crystal  symmetry  theory  result
ZrTiO4  P21212  DFT-r2SCAN  hydrostatic piezoelectric coefficient 0.0 pC/N; largest piezoelectric shear coefficient 6.2 pC/N; largest coupling of a shear thickness vibration 0.2 %
monoclinic Ba5O4(O2)  Cm, monoclinic  DFT-r2SCAN  hydrostatic piezoelectric coefficient 16.0 pC/N; largest piezoelectric shear coefficient 50.4 pC/N; largest coupling of a shear thickness vibration 17.2 %
tetragonal KNa3Al4Si4O16  I-4, tetragonal  DFT-r2SCAN  hydrostatic piezoelectric coefficient 0.0 pC/N; largest piezoelectric shear coefficient 13.8 pC/N; largest coupling of a shear thickness vibration 6.6 %
Li2MgBr4  Pc  DFT-r2SCAN  hydrostatic piezoelectric coefficient 1.1 pC/N; largest piezoelectric shear coefficient 23.6 pC/N; largest coupling of a shear thickness vibration 8.3 %
Cs2TeS2  Cmc21  r²SCAN+rVV10  hydrostatic piezoelectric coefficient 14.9 pC/N; least principal strain coefficient in a field along the polar axis -3.9 pC/N; largest piezoelectric shear coefficient 22.7 pC/N; largest coupling of a shear thickness vibration 6.2 %
tetragonal Pr2O3  P-4m2, tetragonal  DFT-r2SCAN  hydrostatic piezoelectric coefficient 0.0 pC/N; largest piezoelectric shear coefficient 21.9 pC/N; largest coupling of a shear thickness vibration 7.3 %
tetragonal LiBaVO4  I-4, tetragonal  DFT-r2SCAN  hydrostatic piezoelectric coefficient 0.0 pC/N; largest piezoelectric shear coefficient 19.6 pC/N; largest coupling of a shear thickness vibration 7.1 %
NaH  F-43m  DFT-r2SCAN  hydrostatic piezoelectric coefficient 0.0 pC/N; largest piezoelectric shear coefficient 27.8 pC/N; largest coupling of a shear thickness vibration 17.3 %
rhombohedral NaGeBr3  R3c, rhombohedral  r²SCAN+rVV10  hydrostatic piezoelectric coefficient 50.5 pC/N; least principal strain coefficient in a field along the polar axis 6.5 pC/N; largest piezoelectric shear coefficient 48.3 pC/N; largest coupling of a shear thickness vibration 18.7 %
hexagonal β-CuSCN  -  DFT-r2SCAN  hydrostatic piezoelectric coefficient 0.9 pC/N; least principal strain coefficient in a field along the polar axis 0.2 pC/N; largest piezoelectric shear coefficient 2.9 pC/N; largest coupling of a shear thickness vibration 0.2 %
hexagonal Ba4OI6  P6_3mc, hexagonal  r²SCAN+rVV10  hydrostatic piezoelectric coefficient 1.6 pC/N; least principal strain coefficient in a field along the polar axis -2.7 pC/N; largest piezoelectric shear coefficient 7.1 pC/N; largest coupling of a shear thickness vibration 0.8 %
monoclinic MgAlSiN3  Cc, monoclinic  DFT-r2SCAN  hydrostatic piezoelectric coefficient 1.5 pC/N; largest piezoelectric shear coefficient 8.8 pC/N; largest coupling of a shear thickness vibration 10.1 %
hexagonal BaZrGe3O9  P-6c2, hexagonal  DFT-r2SCAN  hydrostatic piezoelectric coefficient 0.0 pC/N; largest piezoelectric shear coefficient 1.3 pC/N; largest coupling of a shear thickness vibration 0.1 %
rhombohedral Mg2TiO4  R3m, rhombohedral  DFT-r2SCAN  hydrostatic piezoelectric coefficient 2.6 pC/N; least principal strain coefficient in a field along the polar axis -1.6 pC/N; largest piezoelectric shear coefficient 7.8 pC/N; largest coupling of a shear thickness vibration 3.4 %
orthorhombic CsNbMoO6  Ima2, orthorhombic  DFT-r2SCAN  hydrostatic piezoelectric coefficient 1.6 pC/N; least principal strain coefficient in a field along the polar axis -26.3 pC/N; largest piezoelectric shear coefficient 139.7 pC/N; largest coupling of a shear thickness vibration 45.3 %
orthorhombic NaLi2BrCl2  Cmc2_1, orthorhombic  DFT-r2SCAN  hydrostatic piezoelectric coefficient 8.2 pC/N; least principal strain coefficient in a field along the polar axis -17.8 pC/N; largest piezoelectric shear coefficient 46.3 pC/N; largest coupling of a shear thickness vibration 23.4 %